Calculated properties

Within r²SCAN+rVV10, the reaction SiMe2(NMe2)2 → SiMe2(NMe2)* + NMe2* (SiMe2(NMe2)2 = bis(dimethylamino)dimethylsilane) on wurtzite CoO(0001) with 5.7 bridging OH per nm² (a model of cobalt's native oxide) (1.40 nm² cell) is found to have a length of the new Si-O bond in the product of 1.67 Å and a length of the new N-Co bond in the product of 1.97 Å.
Within r²SCAN+rVV10, the reaction Si-H* + Hf(MeCp)2Me(OMe) → Si-OMe* + HfH(MeCp)2Me (Hf(MeCp)2Me(OMe) = methoxo(methyl)bis(methylcyclopentadienyl)hafnium) on 4H-SiC(0001), with one H on each top Si atom (0.98 nm² cell) (remark: on the hexagonally stacked one of this polytype's two terraces) is found to have a length of the new Si-O bond in the product of 1.63 Å.
The reaction Si3H8 → SiH2(SiH3)* + SiH3* on amorphous HfO$_2$ surface bearing 6.7 OH groups per nm² (lateral cell area: 1.19 nm²) was studied in r²SCAN+rVV10 (remark: one patch of a glass that a learned potential made; other bonds change too), where its length of the new Si-O bond in the product equals 1.64 Å and its length of the new Si-Hf bond in the product equals 2.92 Å.